Calculated properties

r2SCAN gives chalcopyrite CaGeN₂ an electron effective mass m* of 0.33 m₀.
r²SCAN+rVV10 gives Lu₄N₂Se₃ (C2/m) an electron effective mass m* of 0.77 m₀.
r²SCAN+rVV10 predicts that Ba₂MgTeO₆ (Fm3̄m) has an electron effective mass m* of 0.38 m₀.
r2SCAN predicts that TlCu₃O₂ (P3̄m1) has an electron effective mass m* of 0.60 m₀.
r2SCAN predicts that Sr₂Mn₂CuAs₃ (P6₃/mmc) has an electron effective mass m* of 1.08 m₀.
r2SCAN predicts that Y2TeO6 (P321) has an electron effective mass m* of 0.82 m₀.
r2SCAN gives OsSbS (P2₁/c) an electron effective mass m* of 1.41 m₀.
r²SCAN+rVV10 gives KSnSb (P3m1) an electron effective mass m* of 0.23 m₀.
r2SCAN gives Cd₂B₂O₅ (P1̄) an electron effective mass m* of 0.44 m₀.
r2SCAN gives NbS₂Br₂ (C2/m) an electron effective mass m* of 1.27 m₀.
PBE gives MgSbAsO₆ (P312) an electron effective mass m* of 0.33 m₀.
r2SCAN predicts that NaCuSn₄Te₅ (I4̄) has an electron effective mass m* of 0.27 m₀.
r2SCAN predicts that NaCrSe₂ (R3̄m) has an electron effective mass m* of 0.52 m₀.
r2SCAN predicts that AcGaO₃ (R3̄c) has an electron effective mass m* of 0.34 m₀.
r2SCAN gives BaPb₂HfO₆ (R3) an electron effective mass m* of 0.50 m₀.
r2SCAN gives RbCaSb (P4/nmm) an electron effective mass m* of 0.55 m₀.